monoclinic HfO2 (space group P21/c), C on O's site next to N on O's site, charge +2, spin 1/2, on the O site with 3 Hf at a mean 2.08 Å and the O site with 3 Hf at a mean 2.08 Å, about C1 symmetry, nucleus: Hf with 5 O at 2.05 to 2.15 Å, 1 N at 2.25 Å and 1 C at 2.27 Å, 2.27 Å from the atom with the most spin; DD-PBE0 on HSE06 geometries (remark: hardly checked against measurements for such a metal; the orbital term is left out, and may be large; the isotropic part lacks core polarization); isotropic ¹⁷⁷Hf hyperfine coupling a: -16.4 MHz; axial ¹⁷⁷Hf hyperfine coupling b (A∥ = a + 2b): 15.5 MHz